Calculated properties

With LAK on r2SCAN geometries, we obtain for a Zn atom (bonded to 4 O; 2.07 Å from the defect) at an O vacancy (charge +2; the missing O was bonded to 4 Zn; nearest metals Zn at 2.0 Å, Zn at 2.1 Å, Zn at 2.1 Å, Zn at 2.3 Å and Ga at 3.3 Å) in amorphous In-Ga-Zn oxide (In:Ga:Zn = 5:1:6) (remark: such values missed their lab check; a learned potential made the glass) a nuclear quadrupole coupling constant C_Q of ⁶⁷Zn of 30.3 MHz. With rev-vdW-DF2, we obtain for the band of the C-C stretch of CH bonded to two C and Ru (mixed with the bend of CH bonded to two C and Ru; the 2nd highest in wavenumber of 4 such; one mode per cell) at the reacting site after the step C5H5* → C5H4* + H* (earlier: Cp is adsorbed alone) on pristine Ru(0001) (1.0 nm² surface cell) (remark: not checked against measurements; the product may have lower forms) an IR band intensity per simulation cell (electric field along the surface normal) of 0.0 km/mol. With r2SCAN meta-GGA, we obtain for an O atom (bonded to 1 In, 1 Ga and 1 Zn; to 1 In, 1 Ga and 2 Zn without the defect; 2.23 Å from the defect) at an O vacancy (charge +2; the missing O was bonded to 2 Ga and 1 Zn; nearest metals Ga at 1.7 Å, Ga at 2.3 Å, Zn at 2.5 Å, Ga at 3.4 Å and Zn at 3.7 Å) in amorphous phase of In-Ga-Zn-O with 2:3:1 cation stoichiometry (remark: such values missed their lab check; a learned potential made the glass; includes a lasting rearrangement of the glass) a ¹⁷O C_Q of 5.09 MHz and an electric-field-gradient (EFG) asymmetry η of 0.33. With r2SCAN on HSE06 geometries, we obtain for Zn on Ti's site in tetragonal SrTiO3 (I4/mcm) (charge -1, spin 1/2, about C1 symmetry, nucleus: O with 2 Ti at 1.89 to 2.08 Å and 3 Sr at 2.70 to 2.79 Å, 5.1 Å from the atom with the most spin) (remark: this charge is never the stable one; some of the distortion may be the host's own) a net spin within the atom's Voronoi cell of 0.050 electrons. Calculations on the reaction Zn-O + H2O → Zn-OH + H-O of one molecule with one Zn-O bond in ZnSnO3 (amorphous) (at one 2.01 Å bond picked for a low transition state, with the attacked Zn bonded to 4 O, and the leaving O to 2 Sn and 1 Zn at angles of 98° and 132° to the bond, at the transition state) with r2SCAN+rVV10 (remark: a learned potential made the glass; other bonds change too) yield a net charge on the attacked Zn by Bader partitioning of 1.35 e, a net atomic charge of the leaving O from Bader analysis of -1.27 e, a QTAIM charge of the molecule's O atom of -1.31 e and a net Bader charge on the transferring H of 0.60 e. With HISS, we obtain for oxygen-site nitrogen in m-ZrO2 (oxygen site having 3 zirconium neighbours, mean distance 2.09 Å, excess of spin-up over spin-down worth 0 μB at charge +1 and 1 μB at charge 0) (remark: one charge is never the lowest (negative U); a lower electronic state was found; one vibration describes it poorly; such values missed their lab check) a Huang–Rhys factor for lattice relaxation after the charge-state change 0 → +1, evaluated in charge state +1 of 32, an effective phonon energy ħΩ in charge state +1, along the +1/0 configuration coordinate of 83 meV and an effective phonon energy ħΩ in charge state 0, along the +1/0 configuration coordinate of 41 meV. With LAK on r2SCAN geometries, we obtain for an O atom (neighbours Ga at 2.01 Å (which has 5 O), Ga at 2.07 Å (4 O), Ga at 2.11 Å (3 O), In at 2.17 Å (6 O); 2.64 Å from the defect) at an O vacancy holding one H (charge 0; as H on metal; the missing O was bonded to 3 Ga; nearest metals Ga at 1.6 Å, Ga at 1.9 Å, Ga at 2.3 Å, In at 3.3 Å and In at 3.7 Å) in amorphous oxide of In and Ga in the atomic ratio 1:2 (remark: a learned potential made the glass; it may ionize in a larger cell; this form is never the stable one in HSE06) a site-projected s spin magnetisation (PAW sphere) of 0.015 electrons and a p contribution to the atom's net spin in its projector augmented-wave (PAW) sphere of 0.095 electrons. Calculations on a single Cl adatom on a free-standing 2H-WS2 monolayer biaxially strained by −2% (compressive) with r2SCAN+rVV10 with spin–orbit coupling (remark: such values missed their lab check) yield a (+/0) level relative to the valence band maximum of -0.30 eV, a (+/0) level's depth below the conduction band minimum of 2.06 eV, a (+1/0) charge transition level relative to the vacuum level of -5.95 eV, a (0/−) level relative to the valence band maximum of 0.82 eV, a (0/−) level's depth below the conduction band minimum of 0.95 eV and a (0/-1) charge transition level relative to the vacuum level of -4.84 eV. Calculations on aqueous-phase scission of the yttrium–oxygen bond in YCl2(H2O)-OY(OH)2(H2O) (a molecular model for Y2O3) by the F⁻ ion (3 additional explicit water molecules, 1 M etchant, pathway in which the metal first binds the incoming group) with B3LYP-D4/C-PCM (remark: this method missed its lab check; the metal has fewer neighbors than in many solids, so may react far more easily than its film; the metal may hold too few waters; ωB97M-V's barriers on metals are below measured ones; forms with a further bridge, which can be much lower, were left out) yield a free energy rise between the two structures that determine the ωB97M-V barrier (25 °C) of 53.1 kJ mol⁻¹. With HSE06-D3(BJ)//r2SCAN+rVV10, we obtain for the etch step H(g) → H (on its neighbour Ge), with the surface's Ge-Ge parted (the first reaction of H• near the Si-Ge back bond of (*Ge)(*Si)SiH2; once the site has reacted with 1 H2) on Si0.5Ge0.5(100)-(2×1) with its dimer atoms each bearing one H (near the site: one Ge atom starts bonded to Si at 2.39, Ge at 2.43, Ge at 2.44, Ge at 2.45 Å, 1.22 nm² cell) (remark: not checked against measurements; one random arrangement of the alloy) a reaction energy referenced to the separated reactants of -0.79 eV. With r2SCAN with half a core hole, we obtain for an O atom (neighbours Zn at 2.06 Å (which has 4 O), In at 2.12 Å (5 O), In at 2.17 Å (6 O), In at 2.37 Å (6 O)) in amorphous oxide of In and Zn in the atomic ratio 2:1 (melt-quench model no. 6, without defects, 1 eV smearing, energy calibration from the experimental ZnO peak position) (remark: such values missed their lab check; a learned potential made the glass) a photon energy at which the O K-edge absorption cross section first reaches 0.25 Mb of 531.30 eV, an O K-edge absorption centroid position in the 528–548 eV window of 538.33 eV, a 1st peak energy in O K-XANES (of 4 peaks) of 533.2 eV, an O K-edge absorption peak energy (2nd of 4 peaks) of 536.8 eV, an energy of the 3rd of 4 absorption maxima at the oxygen K edge of 538.9 eV and an oxygen K-edge absorption peak energy (4th of 4 peaks) of 545.1 eV. Calculations on a C atom (bonded to 3 H and Zn, and to Hf of the surface) of intact adsorbed ZnMe2 on hydroxylated m-HfO2(-111) with terminal and bridging OH coverages of 2.3 and 2.3 nm⁻² (surface coverage 0.76 nm⁻²) with PBEsol ΔSCF on r2SCAN+rVV10 geometries (remark: not checked against measurements) yield a core-level C 1s binding-energy shift (relative to C bonded to 3 H and Zn in gaseous ZnMe2) of -0.89 eV. Calculations on Ru migration by the interstitial mechanism in Ta4N5 (I4/m) with r2SCAN meta-GGA (remark: not checked against measurements; a lower path may be missing) yield an Em (3D) of 4.05 eV and a solution energy at the highest saddle point, relative to bulk Ru of 7.63 eV. Calculations on Ca on Al's site next to F on O's site in alpha-Al2O3 (R-3c) (charge -1, spin 1/2, about C1 symmetry, nucleus: O with 4 Al at 1.82 to 2.04 Å, 2.03 Å from the atom with the most spin) with r2SCAN on HSE06 geometries (remark: this charge is never the stable one; in a test radical the isotropic part was over 25% off the all-electron value) yield a ¹⁷O Fermi contact term of -155 MHz and an A_dip(¹⁷O) (A∥ = A_iso + 2A_dip) of -10.6 MHz. Calculations on a gallium vacancy adjacent to phosphorus-site tellurium in GaP (lowest formation energy configuration for each q) with r2SCAN meta-GGA (remark: not checked against measurements) yield a minimum principal component of the elastic dipole tensor, charge state -2, Fermi level at the valence band maximum (positive for expansion) of -2.5 eV, an elastic dipole tensor, middle principal component, q = -2, EF at VBM, positive if the defect expands the lattice of 0.8 eV and a largest elastic dipole eigenvalue at charge -2, Fermi energy at the valence-band maximum (positive if the lattice expands) of 0.8 eV. Calculations on SiF3CH3(ads) on the mixed Ni–Si termination of NiSi(010) (unit cell edges b < a < c) with rev-vdW-DF2 yield a ΔZPE of adsorption of 0.01 eV, a total net Bader charge summed over the adsorbate atoms of -0.06 e, a ΔΦ_ads at an area of 1.16 nm² per adsorbate of -0.04 eV and a harmonic ν_max of the adsorbate of 3036 1/cm. Calculations on cubic BN (F-43m) with Se on 6.25% of the N sites (5.3×10²¹ cm⁻³) (periodic array of neutral dopants, at the undoped r2SCAN lattice, no spin-orbit coupling) with r2SCAN meta-GGA (remark: not checked against measurements) yield a dopant-induced energy shift of the lowest-lying state split from the valence-band edge of -1.368 eV, a spectral weight of the lowest VBM-derived level of 14 %, an energy shift upon doping of the second-lowest component of the split valence band maximum of 0.313 eV and a spectral weight w of the second-lowest-lying state split from the VB edge of 82 %. With RPBE on r2SCAN+rVV10 geometries, we obtain for single Nb atom on suspended single-layer InSe with one V_Se in the top face (remark: not checked against measurements; the highest hop lies on one face, not in the crossing; assumes that the spin changes freely) a permeation barrier across the sheet, referenced to the lowest-energy site of 1.13 eV. With ωB97M-V//ωB97X-D3(BJ), we obtain for the gas-phase abstraction Ru(acac)3 + CH3 → Ru(CH3C(O)CHC(CH2)O)(acac)2 + CH4 (acac: acetylacetonate) a transmission coefficient κ (Eckart tunneling, highest TS, 100 °C) of 7.7, a transmission coefficient κ (Eckart tunneling, highest TS, 200 °C) of 3.3, a transmission coefficient κ (Eckart tunneling, highest TS, 300 °C) of 2.2 and a transmission coefficient κ (Eckart tunneling, highest TS, 400 °C) of 1.8. With r2SCAN meta-GGA, we obtain for a non-defective Hf-O bond near the HfO2-on-Si(001) interface (1.7 Å into the amorphous HfO2 from interface 1, the upper (001) face of Si against HfO2, total charge 0, reaction: among the atoms of Hf-O + H2O, a step that breaks Si-O, Hf-O and O-H and forms Si-O, Si-O and O-H) (remark: one path at one site in one model; a more direct path may be much lower; more than one step, with one saddle converged; not checked against measurements) a transition-state energy relative to the isolated neutral site and gas-phase H2O of 1.73 eV. Calculations on the CN adsorbate on the Si termination of HfSi(210) (axis convention b < c < a) with rev-vdW-DF2 yield a nearest-neighbour C_ads–Hf_surf distance of 2.17 Å, a nearest-neighbour C_ads–Si_surf distance of 2.20 Å, a nearest-neighbour N_ads–Hf_surf distance of 2.18 Å, a nearest-neighbour N_ads–Si_surf distance of 2.37 Å and a C–N bond length in the adsorbate of 1.27 Å. With HSE06 ΔSCF on r2SCAN+rVV10 geometries, we obtain for a C atom (bonded to O and 2 C) of intact adsorbed hexafluoroacetylacetone (enol) on bare MgO (100) substrate (surface coverage 0.71 nm⁻²) (remark: not checked against measurements; at best metastable, as a reacted form is lower; a bond of the surface opens; less sure, as electrons probably drifted into a level that the hole pulls down) a C 1s core-level shift vs. gas-phase hexafluoroacetylacetone (reference C bonded to O and 2 C, 1.31, 1.36 and 1.52 Å from its non-H neighbours) of -3.02 eV. Calculations on a bilayer of GaSe-type Ga2SSe (S-Ga-Ga-Se from the bottom) in AbbA AccA stacking (sites labeled bottom to top, uppercase for anions and lowercase for cations) with rev-vdW-DF2 (remark: not checked against measurements; sensitive to the choice of valence shells) yield a relative stacking energy (reference: AbbA BaaB) of 62.28 meV per unit cell and a van der Waals gap (distance between facing atomic planes) of 3.801 Å. Calculations on lanthanum-site strontium adjacent to aluminum-site magnesium in rhombohedral perovskite LaAlO3 (lowest formation energy configuration for each q) with DD-r2SCAN (remark: rough, as the host's stress is far from linear; the pair may not be bound; not checked against measurements) yield a pressure coefficient of the energy separation from the VBM up to the (0/-2) level of -12 meV/GPa and a ∂(E_CBM − ε(0/-2))/∂P of 4 meV/GPa. Calculations on Ag_Cu at the (211) twin boundary in θ-CuAl2 (2.71 at/nm² of solute) with r2SCAN + Landauer transport (remark: this method missed its lab check on pure metals' clean boundaries; may include another fault beside the boundary; may not be converged) yield a solute-induced increase in specific grain boundary resistance of 0.018 fΩ m², a RA product of 0.932 fΩ m², an electron reflection coefficient R (mean) of 47.0 % and a specific Landauer conductance (per unit area) of 0.5042 ×10¹⁵ S/m². With r2SCAN-D4//ωB97X-D3(BJ), we obtain for the gas-phase dissociative ionization e⁻ + B(iPr)3 → B(iPr)2 + iPr⁺ + 2 e⁻ (remark: not checked against measurements) a minimum energy thermochemically required for the reaction at 0 K of 11.10 eV. Calculations on an O atom (bonded to 2 Ga and 1 Zn; 2.61 Å from the defect) at an O vacancy (charge +2; the missing O was bonded to 2 Ga and 1 Zn; nearest metals Ga at 2.0 Å, Zn at 2.5 Å, Zn at 3.1 Å, Ga at 3.2 Å and Zn at 3.4 Å) in amorphous phase of In-Ga-Zn-O with 1:3:6 cation stoichiometry with r2SCAN meta-GGA (remark: such values missed their lab check; a learned potential made the glass; includes a lasting rearrangement of the glass) yield a ¹⁷O C_Q of 4.99 MHz and an electric-field-gradient (EFG) asymmetry η of 0.41. With harmonic transition-state theory on rev-vdW-DF2, we obtain for the reaction SiH3N(CH3)2* → N(CH3)2* + SiH3* on Co/Si-terminated CoSi(100) precovered with 1.9 (EtCp) per nm² (supercell area of 1.56 nm²) (remark: this method missed its lab check on clean surfaces' barriers; only an estimate, as no saddle converged; may be too fast, as any rise to the separated fragments isn't counted) a common logarithm of the reaction probability per surface collision from the gas phase at 300 °C, layer blocking not included of -0.8. Calculations on the reaction CH2CHCHN(CH2)CH2* → CH2NCH2* + CH2CHCH* on Si-terminated NiSi2(111) precovered with 7.8 O per nm² (1.15 nm² cell) with rev-vdW-DF2 (remark: this method missed its lab check on clean surfaces' barriers; the surface itself rearranges; the layer rearranges into a lower form than its reference; an adsorbed state may be short-lived; the layer has a lower arrangement that the search missed; counts from the reactant's rearranged layer; the search may have missed a lower arrangement of the layer; may include a further rebuilding of the surface) yield an energy barrier for the surface reaction from the adsorbed initial state of 1.56 eV. Calculations on a single Mn adatom on Au(111) under 3% of biaxial tension with r2SCAN+rVV10 (remark: this method missed its lab check on metal adatoms) yield an adsorption energy relative to the free atom (negative = bound) of -3.013 eV. With r2SCAN+rVV10//rev-vdW-DF2, we obtain for the reaction CH2CHCH* + O* → CH2CCH* + OH* on Rh(100) (remark: not checked against measurements) an energy change of the surface reaction, each species adsorbed on its own of -0.35 eV. With optB86b-vdW on r2SCAN geometries, we obtain for platinum diffusion by exchange with a vacancy in RhSi (Pnma) (Rh-substitutional, in a pair with V_Rh, axes chosen so that c > a > b, rich limits at Δμi = 0 or zero vacancy formation energy, whichever is reached first, without other compounds) (remark: the same calculation in r2SCAN missed its lab check; diffusion in real samples may be far faster) a diffusion activation energy at the equilibrium vacancy concentration under Rh-rich conditions of 5.41 eV and a diffusion activation energy at the equilibrium vacancy concentration under Si-rich conditions of 3.84 eV.